Calculated properties

* layered hexagonal AlN alloyed with Mg and Zr (16.7% and 16.7% of the cation sublattice, respectively), flat layers imposed, epitaxial constraint: wurtzite-phase (0001), biaxial strain -1%, single quasirandom configuration, Al32Mg8Zr8N48: r2SCAN+rVV10 CN_eff(Al) 3.4, mean bond length at Al sites 1.827 Å, CN_eff(Mg) 3.7, mean bond length at Mg sites 1.974 Å, CN_eff(Zr) 4.1, mean bond length at Zr sites 2.029 Å
* polar Pca2₁ Hf0.5Zr0.5O2 containing Al on 12.5% of cation sites together with compensating O-site vacancies on 3.12% of O sites, polar-phase (111) in-plane lattice, ε∥ = 0%, this phase in its lowest-energy epitaxial orientation, single quasirandom Hf14Zr14Al4O62 supercell: r2SCAN+rVV10 (remark: the best-oriented polar phase is strongly distorted) CN_eff(Al) 5.0, mean bond length at Al sites 1.891 Å, CN_eff(Hf) 6.4, mean bond length at Hf sites 2.114 Å, CN_eff(Zr) 6.3, mean bond length at Zr sites 2.129 Å
* P21/c ZrO2 with 12.5% of the cations replaced by Al, charge-balanced by O vacancies at 3.12% site concentration, polar-phase (001) in-plane lattice, ε∥ = +2%, this phase in its lowest-energy epitaxial orientation, single quasirandom Zr28Al4O62 supercell: r2SCAN+rVV10 CN_eff(Al) 5.3, mean bond length at Al sites 1.907 Å, CN_eff(Zr) 6.4, mean bond length at Zr sites 2.126 Å, CN_eff(O) 3.2, mean bond length at O sites 2.094 Å
* zinc blende AlN with Sr on 12.5% of the cation sites and Ge on 12.5% of the cation sites, stress-free, one quasi-random Al36Sr6Ge6N48 cell: r2SCAN+rVV10 CN_eff(Al) 3.9, mean bond length at Al sites 1.906 Å, CN_eff(Ge) 3.9, mean bond length at Ge sites 1.886 Å, CN_eff(Sr) 4.0, mean bond length at Sr sites 2.362 Å
* h-BN-like bulk Al0.67Sc0.33N (layers kept flat) with 2.08% cation-site Hf and 2.08% anion-site C substitution, cell and ions relaxed to zero stress, single Al31Sc16HfCN47 SQS cell: r2SCAN+rVV10 CN_eff(Al) 4.5, mean bond length at Al sites 1.981 Å, CN_eff(Sc) 4.8, mean bond length at Sc sites 2.112 Å, CN_eff(Hf) 4.9, mean bond length at Hf sites 2.086 Å
* layered hexagonal AlN alloyed with Sr and Si (4.17% and 4.17% of the cation sublattice, respectively), flat layers imposed, cell and ions relaxed to zero stress, single Al44Sr2Si2N48 SQS cell: r2SCAN+rVV10 CN_eff(Al) 4.5, mean bond length at Al sites 1.949 Å, CN_eff(Sr) 5.0, mean bond length at Sr sites 2.282 Å, CN_eff(Si) 4.6, mean bond length at Si sites 1.863 Å
* Al-doped tetragonal (P42/nmc) Hf0.75Zr0.25O2 with Al on 6.25% of cation sites and compensating vacancies on 1.56% of O sites, cell and ions relaxed to zero stress, single Hf23Zr7Al2O63 SQS cell: r2SCAN+rVV10 (remark: the tetragonal cell is distorted, and is tetragonal only on average) CN_eff(Al) 4.2, mean bond length at Al sites 1.825 Å, CN_eff(Hf) 6.5, mean bond length at Hf sites 2.126 Å, CN_eff(Zr) 6.6, mean bond length at Zr sites 2.144 Å
* layered hexagonal (held flat) AlN with Mg on 8.33% of the cation sites and Hf on 8.33% of the cation sites, clamped to the wurtzite phase's (0001) plane at -1% biaxial strain, one quasi-random Al40Mg4Hf4N48 cell: r2SCAN+rVV10 CN_eff(Al) 3.4, mean bond length at Al sites 1.812 Å, CN_eff(Mg) 3.9, mean bond length at Mg sites 1.961 Å, CN_eff(Hf) 4.1, mean bond length at Hf sites 1.997 Å
* rock salt Al0.67Sc0.33N with Si on 8.33% of the cation sites and C on 8.33% of the anion sites, stress-free, one quasi-random Al28Sc16Si4C4N44 cell: r2SCAN+rVV10 CN_eff(Al) 5.7, mean bond length at Al sites 2.062 Å, CN_eff(Sc) 5.8, mean bond length at Sc sites 2.176 Å, CN_eff(Si) 4.4, mean bond length at Si sites 1.891 Å
* rocksalt-structured Al0.67Sc0.33N with 8.33% of its cation sites taken by Ca and 8.33% by Ti, cell and ions relaxed to zero stress, single Al24Sc16Ti4Ca4N48 SQS cell: r2SCAN+rVV10 CN_eff(Al) 5.5, mean bond length at Al sites 2.070 Å, CN_eff(Sc) 5.8, mean bond length at Sc sites 2.186 Å, CN_eff(Ca) 5.8, mean bond length at Ca sites 2.296 Å
* rock salt AlN with Fe on 8.33% of the cation sites, stress-free, one quasi-random Al44Fe4N48 cell: r2SCAN+rVV10 (remark: an electronic state is unsure) CN_eff(Al) 6.0, mean bond length at Al sites 2.022 Å, CN_eff(Fe) 6.0, mean bond length at Fe sites 2.084 Å, CN_eff(N) 6.0, mean bond length at N sites 2.027 Å
* zinc blende AlN with C on 2.08% of the anion sites and O on 2.08% of the anion sites, stress-free, Al48CN46O cell: r2SCAN+rVV10 CN_eff(Al) 4.0, mean bond length at Al sites 1.892 Å, CN_eff(N) 4.0, mean bond length at N sites 1.891 Å, CN_eff(C) 4.0, mean bond length at C sites 1.891 Å
* cubic (zinc blende) Al0.67Sc0.33N with 4.17% cation substitution by Si and 4.17% anion substitution by C, cell and ions relaxed to zero stress, single Al30Sc16Si2C2N46 SQS cell: r2SCAN+rVV10 CN_eff(Al) 4.0, mean bond length at Al sites 1.915 Å, CN_eff(Sc) 4.0, mean bond length at Sc sites 2.074 Å, CN_eff(Si) 4.0, mean bond length at Si sites 1.815 Å
* cubic (zinc blende) Al0.67Sc0.33N with 8.33% cation substitution by Zn and 8.33% anion substitution by O, cell and ions relaxed to zero stress, single Al28Sc16Zn4N44O4 SQS cell: r2SCAN+rVV10 CN_eff(Al) 4.0, mean bond length at Al sites 1.908 Å, CN_eff(Sc) 4.0, mean bond length at Sc sites 2.061 Å, CN_eff(Zn) 3.8, mean bond length at Zn sites 2.018 Å